{"compound": "PdIn2Br4Cl2", "space_group": "I4/mmm", "system": "-1.5% uniaxial strain along [001], other dimensions held", "method": "LDA", "energy relative to the unstrained cell [meV/atom]": 0.729, "uniaxial stress, positive in tension [GPa]": -0.553}